DFT results

With PBE+D3(BJ), we obtain for a nanosheet of 6R-lead(II) iodide (N = 4 layers) a conduction band minimum below the vacuum level of 3.81 eV.
With PET-OMAD-S (machine-learned potential), we obtain for In₂GaSb₂As (010) [No. 44] (13.3 Å slab) a surface energy per unit area of 0.42 J/m².
With DFT-r2SCAN, we obtain for Ga substituting for Ge in Ti2SiGe [P2/m] (under +1.5% of biaxial strain in the (001) plane (on the ordered crystal's own axes), 1 in 6) (remark: doubtful: it includes the strain energy of another functional's geometry) a substitution energy of -0.14 eV.
Calculations on BiGaO₃ (001) [No. 12] (20.7 Å slab) with DFT-PBE (remark: doubtful) yield a shortest interatomic contact of 1.940 Å.
With WC, we obtain for a tantalum dopant on a zirconium site in B1 zirconium monocarbide (Ta doping level: 25%) a N(E) within ~0.4 eV of EF of 0.220 states/eV per atom.
With DFT-PBEsol, we obtain for a neutral Ti vacancy in TiO2-II [Pbcn] (24-atom cell) a total spin magnetic moment of the cell of 4.001 μ_B and a maximum atom-resolved spin moment of 0.539 μ_B.
Calculations on Cd substituting for Ga in Ag2InGaTe4 [I-4] (1 in 4) with PET-OMat-S (machine-learned potential) yield a substitution energy of 0.22 eV.
With WC, we obtain for Rb2O6IBr [R3m] a volume of 17.3 Å^3/atom.
Calculations on M'-type yttrium tantalate (010) (10.8 Å slab) with DFT (LDA) yield an ionization potential of 7.73 eV.
With DFT-PBE, we obtain for Sr₂Pb₃ (100) [No. 127] (8.4 Å slab) a surface energy per unit area of 0.50 J/m².
With AM05, we obtain for a neutral vacancy on the yttrium sublattice in M-yttrium niobate (24-atom supercell) a total spin magnetic moment of the cell of 2.99 μ_B and a maximum atom-resolved spin moment of 0.520 μ_B.
Calculations on a fluorine dopant on an oxygen site (4-fold site) in Zn₂SnGeO₆ [No. 146] (substituted fraction x = 1/24) with DFT-PBE yield a substitution energy of -0.09 eV.
Calculations on a neutral vacancy on the silicon sublattice in C54-titanium disilicide (36-atom supercell at +2.4% equibiaxial strain parallel to (001), Si-rich growth conditions) with SevenNet-l3i5 (machine-learned potential) yield a defect formation energy of 1.73 eV.
With LAK, we obtain for WNb2MoO10 [P-4m2] a calculated band gap of 0.00 eV.
With DFT-r2SCAN, we obtain for a sheet of Pt2Se3Te [P3m1] (3 layers) (remark: doubtful) a vacuum work function of 5.33 eV.
With EAM (force field), we obtain for Ni2Cu3 [C2/m] (remark: without LO-TO splitting) an ω_max(Γ) of 254 cm⁻¹.
With DFT-r2SCAN, we obtain for the (010) surface of HfPt2Se5Te [Cm] (3.8 Å film) a conduction band minimum below the vacuum level of 4.99 eV.
With HSE06@PBE, we obtain for SrCdF₄ (112̄0) [No. 166] (5.9 Å slab) a calculated band gap of 5.95 eV.
Calculations on HfGe₂N₄ [No. 160] with HSE06@PBE yield a calculated largest spacing between adjacent energy levels near the Fermi level of 2.046 eV and a calculated ε(lowest unoccupied) − ε(highest occupied) of 2.046 eV.
Calculations on a nanosheet of BiSbS₃ [No. 160] (N = 3 layers) with HSE06@PBE (remark: doubtful) yield a conduction band minimum below the vacuum level of 5.16 eV.
With DFT (LDA), we obtain for Zr₂SiGe [No. 31] a N(E) within ~0.2 eV of EF of 0.245 states/eV per atom.
Calculations on ScV₂Ni₂N₅ [No. 65] with DFT-PBE yield a N(E) within ~0.4 eV of EF of 0.629 states/eV per atom.
Calculations on VTaC₂ [No. 123] with DFT-PBE yield a formation energy from the elements of -0.52 eV per atom.
With DFT-PBEsol, we obtain for a neutral vacancy on the aluminum sublattice (site 1 of 2) in InGaAl₂N₄ [No. 6] (vs. pure elements, 32 atoms/cell) a defect formation energy of 9.03 eV.
Calculations on a neutral vacancy on the tellurium sublattice (site 2 of 3) in SnGe₃Te₄ [No. 8] (vs. pure elements, 24 atoms/cell) with DFT-PBE yield a defect formation energy of 1.85 eV.
Calculations on GaAlN₂ [No. 160] with DFT-r2SCAN yield a calculated largest spacing between adjacent energy levels near the Fermi level of 3.075 eV and a calculated ε(lowest unoccupied) − ε(highest occupied) of 3.075 eV.
Calculations on a nanosheet of InGaO₂ [No. 160] (N = 2 layers) with HSE06@PBE yield a calculated band gap of 0.81 eV.
With PBE+D3(BJ), we obtain for a nitrogen dopant on a sulfur site in In₂SeS [No. 187] (substituted fraction x = 1/8) an a of 3.937 Å, a cell length c of 16.30 Å, a mean dopant-site bond length (CN = 3) of 2.160 Å and a ΔV/V (per-atom volumes) of -2.412 %.
Calculations on perovskite YTiO₃ (100) (8.6 Å slab) with DFT-PBE yield a surface energy per unit area of 1.10 J/m².
Calculations on In₂GaAs₂Sb [No. 8] with DFT-PBEsol (remark: without LO-TO splitting) yield an ω_max(Γ) of 244 cm⁻¹.
With HSE03, we obtain for β-silicon nitride a calculated largest spacing between adjacent energy levels near the Fermi level of 5.443 eV and a calculated ε(lowest unoccupied) − ε(highest occupied) of 5.443 eV. As measured, Si3N4 (amorphous) has a band gap of 5.0 eV (298 K).
With AM05, we obtain for a silicon dopant on a gallium site in GaAlNAs [No. 25] (Si doping level: 25%) a N(E) within ~0.4 eV of EF of 0.146 states/eV per atom.